Simulation summary

MoP (P$\bar{6}$m2, no. 187), bound O–vacancy pair, with the vacancy on the P site, | DFT (r2SCAN) (remark: not checked against measurements) | log10 of the vacancies per host atom needed to trap half of the O (100 °C): -37.7 | log10 of the vacancies per host atom needed to trap half of the O (400 °C): -21.2 | log10 of the vacancies per host atom needed to trap half of the O (800 °C): -13.6
O segregated to the coincidence interface between Cu(111) and N-terminated wurtzite AlN(000$\bar{1}$), most stable interstitial site that displaces no host atom, one solute atom per 0.72 nm², matched at 13:9 surface cells, rotated by 13.9°, AlN strained by -2.2% and -2.2% | DFT (r2SCAN) (remark: not checked against measurements; an idealized interface, with no sites tried inside the AlN; the cell's two interfaces act on each other across the thin layer; a lower, rearranged form isn't counted) | segregation energy from an interstitial site in bulk Cu (negative if bound): -0.96 eV
fluorinated bixbyite Y$_{2}$O$_{3}$(111) with a bridging fluorine density of 3.1 × 10¹⁴ cm⁻², C atom (in C5H7O2; bonded to 3 H and C; one of 2 alike) of reacted acetylacetone (enol) (split into C5H7O2 (on Y) and H (on O)), surface coverage 0.52 nm⁻² | HSE06 ΔSCF on r2SCAN+rVV10 geometries (remark: its lab check passed, but had no case like this; other products may be lower) | core-level C 1s binding energy (from the vacuum level of the adsorbate-free surface, calibrated to one measured line): 290.10 eV
amorphous In-Ga-Zn oxide (In:Ga:Zn = 2:1:2), O atom (bonded to 2 In and 1 Zn; to 2 In, 1 Ga and 1 Zn without the defect; 2.93 Å from the defect) at an O vacancy (charge 0; the missing O was bonded to 2 Ga and 1 Zn; nearest metals Ga at 1.3 Å, Zn at 1.9 Å, Ga at 2.7 Å, Zn at 2.8 Å and In at 3.4 Å) | HSE06 on r2SCAN geometries (remark: such values missed their lab check; a learned potential made the glass; includes a lasting rearrangement of the glass) | quadrupole coupling C_Q of ¹⁷O: 5.15 MHz
amorphous Ga-Zn oxide (Ga:Zn = 5:1), Zn atom (bonded to 5 O at 1.92 to 2.22 Å), defect-free, quenched sample 3 | LAK on r2SCAN geometries (remark: such values missed their lab check; a learned potential made the glass) | quadrupole coupling C_Q of ⁶⁷Zn: -20.0 MHz
amorphous Al$_{2}$O$_{3}$ with 7.2×10¹⁴ F atoms/cm², ligand transfer F* + SiCl3(CH3) → Cl* + SiFCl2(CH3), which hands Cl to a top Al atom (originally bonded to 2 O and 2 F), 1.11 nm² supercell | RPBE//r2SCAN+rVV10 (remark: r2SCAN+rVV10 missed its lab check on barriers; a more strongly bound state lies off this path; one patch of a glass that a learned potential made; the barrier may be largely the molecule's release from another site; the surface is metastable, as it has a lower form) | overall barrier (largest rise from any state to a later one, desorption included): 0.81 eV
OH-functionalized amorphous InGaZnO$_{4}$ (6.9 groups/nm²), reaction O-ZnMe* + H2O → O-Zn(OH)* + CH4 (co-reactant's ligand exchange; following O-H* + ZnMe2 → O-ZnMe* + CH4; the grafted Zn is bonded to two O of the surface), cell area 1.16 nm² | HSE06-D3(BJ)//r2SCAN+rVV10 (remark: one patch of a glass that a learned potential made) | lowest unoccupied level of the slab (after the step, with any gaseous product gone, relative to vacuum): -3.09 eV
o-HfO$_{2}$ (Pca2$_{1}$, no. 29), Ti$_\text{Hf}$–C$_\text{O}$ pair, charge +1, spin 1/2, on the O site with 3 Hf at a mean 2.10 Å, about C1 symmetry, nucleus: Ti with 6 O at 1.92 to 2.20 Å and 1 C at 1.94 Å, part of the defect, 1.94 Å from the atom with the most spin | PBEsol on HSE06 geometries (remark: this charge is never the stable one; the electron may be partly the host's own) | net spin on the atom (in its Voronoi cell): 0.166 electrons